Computed values

Crystal & Space group & Case & Method & Remark & Result \\
\hline
Hf2TiTe6 & C2/m & - & r2SCAN+D3(BJ) & - & density of electronic states g(E) within roughly 0.2 eV on either side of the Fermi level 0.276 states/eV per atom \\
TiPtSe4 & P2/m, monoclinic & P = 1.5 GPa & rev-vdW-DF2 & - & density of electronic states g(E) within roughly 0.2 eV on either side of the Fermi level 0.361 states/eV per atom \\
molybdenum(IV) sulfide & R-3m, rhombohedral & - & rVV10 & - & density of electronic states g(E) within roughly 0.2 eV on either side of the Fermi level 0.513 states/eV per atom; average Fermi velocity 3.241 10⁵ m/s \\
Mn2Co2Pd2GaAl & P-4m2 & - & GGA-PBEsol & - & density of electronic states g(E) within roughly 0.2 eV on either side of the Fermi level 0.416 states/eV per atom; spin polarization P close to the Fermi level 2.67 %; Hill-averaged shear modulus G_H 71.04 GPa; polycrystalline Young's modulus (Hill) 188.6 GPa; C11 306.6 GPa; C12 79.01 GPa \\
Gd2MoO2 & I4/mmm, tetragonal & +2% axial strain in the [001] direction & GGA-PBEsol & - & density of electronic states g(E) within roughly 0.2 eV on either side of the Fermi level 0.789 states/eV per atom; spin polarization P close to the Fermi level -76.49 %; maximum local spin moment 6.801 Bohr magnetons; E_strain 1.436 meV atom⁻¹; σ_uniaxial (tensile > 0) 1.070 GPa \\
CrTa2NbN4 & R3m, rhombohedral & - & GGA-PBEsol & doubtful: this method may have relaxed the cell to another structure than the given one & density of electronic states g(E) within roughly 0.2 eV on either side of the Fermi level 0.380 states/eV per atom; spin polarization P close to the Fermi level -38.30 %; maximum local spin moment 0.321 Bohr magnetons \\
trinickel nitride & P6_322, hexagonal & +1% isotropic strain within the (10-10) plane & vdW-DF2 & - & density of electronic states g(E) within roughly 0.2 eV on either side of the Fermi level 0.603 states/eV per atom \\
Sb2InSn & P4/mmm, tetragonal & -2% isotropic strain within the (001) plane & optB88-vdW & doubtful: the k-mesh, or the interpolation on it, may be too coarse & density of electronic states g(E) within roughly 0.2 eV on either side of the Fermi level 0.574 states/eV per atom; average Fermi velocity 8.052 10⁵ m/s \\
TiZn2Al5 & C2/m, monoclinic & -2% isotropic strain within the (010) plane & optPBE-vdW & - & density of electronic states g(E) within roughly 0.2 eV on either side of the Fermi level 0.346 states/eV per atom \\
Sr3PtIn3Sn2 & P-62m, hexagonal & - & revTPSS & - & density of electronic states g(E) within roughly 0.2 eV on either side of the Fermi level 0.381 states/eV per atom \\
ZnTaNi2 & P4/mmm, tetragonal & - & HSEsol & - & density of electronic states g(E) within roughly 0.2 eV on either side of the Fermi level 0.410 states/eV per atom \\
ZrZnPbAl & Pmmm, orthorhombic & -0.8% isotropic strain within the (001) plane & GGA-PBEsol & - & density of electronic states g(E) within roughly 0.2 eV on either side of the Fermi level 0.437 states/eV per atom; E_strain 0.974 meV atom⁻¹; mean biaxial stress (tension positive) -0.902 GPa \\